{"formula": "Ni7Pt2Fe3", "sg": "P-4m2, #115", "xc": "r²SCAN", "cell parameter a [Å]": 3.625, "lattice parameter c [Å]": 10.77}
{"formula": "NbCr2Pd9", "sg": "P4/mmm", "xc": "r²SCAN", "electronic DOS in a window of about ±0.4 eV centered on the Fermi energy [states/eV per atom]": 0.797, "spin polarisation near the Fermi level [%]": 45.78, "largest local magnetic moment (spin contribution) [μB]": 3.488}
{"formula": "AgSbTe2", "sg": "I4_1/amd, #141", "case": "Sb-site Ge, 1/8 substitution", "xc": "PET-OMat-S (machine-learned potential)", "remark": "doubtful", "substitutional energy [eV]": 0.1}
{"formula": "NbLa2MgO6", "sg": "R-3, #148", "case": "(11-20) slab, t_film = 5.7 Å", "xc": "HSE06", "conduction band minimum below the vacuum level [eV]": 2.9}
{"formula": "PtCu2", "sg": "I41/amd", "case": "(101) surface, 10.9 Å film", "xc": "r²SCAN", "average nearest-neighbor distance [Å]": 2.554, "slab thickness d between the centres of the outermost atoms [Å]": 10.35, "minimum interatomic distance [Å]": 2.502}
{"formula": "RhPSe", "sg": "P2_13, #198", "case": "(110) slab, t_film = 8.2 Å", "xc": "LAK", "valence band maximum below the vacuum level [eV]": 4.6}
{"formula": "UAs2", "sg": "P4/nmm", "case": "(100) surface, 5.9 Å film", "xc": "PBEsol", "specific surface energy [J/m^2]": 1.5}
{"formula": "Hf2MgC", "sg": "R-3m, #166", "xc": "HSE06", "remark": "doubtful: it includes the strain energy of another functional's geometry", "formation enthalpy [eV atom⁻¹]": -0.6}
{"formula": "CuSc3Mg2", "sg": "P4/mmm, #123", "case": "(110) slab, t_film = 4.6 Å", "xc": "HSE06", "WF [eV]": 3.2}
{"formula": "CoFe5", "sg": "P2/m, #10", "xc": "r2SCAN+rVV10", "electronic DOS in a window of about ±0.4 eV centered on the Fermi energy [states/eV per atom]": 0.565, "spin polarisation near the Fermi level [%]": -46.02, "largest local magnetic moment (spin contribution) [μB]": 2.860}
{"formula": "Cd2OSe", "sg": "Cmc2_1, #36", "case": "(110) slab, t_film = 7.2 Å", "xc": "HSE06", "remark": "doubtful: the cells may differ in a second way, such as a distortion that only some of them made, so their differences needn't come from the stated change", "calculated E_g^dir [eV]": 2.171}
{"formula": "WMoS3Se", "sg": "Pmc21", "case": "Sb substituting for S (site 3 of 3), 1 in 12", "xc": "HSE06+D3(BJ)", "remark": "doubtful: it includes the strain energy of another functional's geometry", "substitutional energy [eV]": 2.9}
{"formula": "PbCa3H2", "sg": "Cmcm, #63", "case": "(110) slab, t_film = 20.8 Å", "xc": "r²SCAN", "valence band maximum below the vacuum level [eV]": 3.0}
{"formula": "CaO3", "sg": "Aea2, #41", "case": "(100) slab, t_film = 11.3 Å", "xc": "HSE06", "specific surface energy [J/m^2]": 0.5}
{"formula": "SnAuCa4N2", "sg": "Amm2, #38", "xc": "HSE06", "calculated bandgap energy [eV]": 0.0}
{"formula": "Ta4Nb3W3", "sg": "Amm2", "xc": "HSE06", "electronic DOS in a window of about ±0.4 eV centered on the Fermi energy [states/eV per atom]": 0.829}